Calculated properties

HSE06 on r²SCAN geometries gives an O atom (neighbours Ga at 1.89 Å (which has 3 O), Zn at 1.99 Å (4 O), Zn at 1.99 Å (4 O), Zn at 2.11 Å (4 O); 3.16 Å from the defect) at an O vacancy holding one H (charge 0; as H on metal; the missing O was bonded to 2 Ga and 1 Zn; nearest metals Ga at 1.9 Å, Ga at 1.9 Å, Zn at 2.0 Å, Ga at 3.6 Å and Ga at 3.6 Å) in amorphous Ga-Zn oxide (Ga:Zn = 1:1) (remark: not checked against measurements; a learned potential made the glass; it may ionize in a larger cell; this form is never the stable one in HSE06) a contact hyperfine parameter for O-17 of -82.1 MHz, a ¹⁷O hyperfine tensor eigenvalue closest to zero of -73.2 MHz, a principal value of A(¹⁷O) with the second-largest magnitude of -73.6 MHz and an oxygen-17 principal hyperfine parameter A of largest magnitude of -99.6 MHz.

rev-vdW-DF2 gives an ordered monolayer of the carboxylic acid C11H5F17O2 (R-COOH → RCOO* + ½ H2, R = 1H,1H,2H,2H-perfluorodecyl) on bare W(110) surface (molecules packed at 2.83 per nm², 1 to a cell) (remark: this kind of calculation missed its lab check) a SAM thickness (uncoated surface's top atom to molecules' top atom, H atoms excluded) of 12.9 angstrom.

rev-vdW-DF2 gives the CHCHCHCHCHCH + O → CHCHCHCHCHC + OH reaction with all species adsorbed on Rh(111) (remark: not checked against measurements) a ΔE_rxn (species adsorbed separately) of 0.09 eV.

r2SCAN predicts that an O atom (bonded to 3 In and 1 Ga; 3.59 Å from the defect) at interstitial H (charge -1; as a hydroxyl; nearest metals In at 2.7 Å, In at 2.8 Å, In at 2.8 Å, Ga at 2.8 Å and Ga at 2.9 Å) in low-density a-InGaZnO4 (ρ = 4.75 g/cm³) (remark: not checked against measurements; a learned potential made the glass; it may ionize in a larger cell; metals trap two of the electrons, and in HSE06 such forms are almost never as stable as charge +1; includes a lasting rearrangement of the glass; without the cell's charged background, about 0.2 eV higher per unit of positive charge; with the core hole its sign may differ) has an O 1s binding energy shift without final-state effects, relative to the O average in the defect-free film of -0.07 eV and an initial-state O 1s core-level binding energy shift relative to the same atom in the defect-free structure of 0.18 eV.